amorphous InGaZnO4, O atom (neighbours Ga at 1.87 Å (which has 4 O), In at 2.12 Å (4 O), In at 2.13 Å (5 O); 2.5 Å from the defect) at an O vacancy (charge +1; the missing O was bonded to 3 In and 1 Zn; nearest metals In at 1.8 Å, Zn at 1.9 Å, In at 2.5 Å, In at 2.6 Å and Ga at 3.5 Å) by LAK on r2SCAN geometries (remark: a learned potential made the glass; this form is never the stable one in HSE06) => local s spin magnetization inside the PAW sphere 0.006 electrons, l = 1 projected spin population in the atom's PAW augmentation sphere 0.068 electrons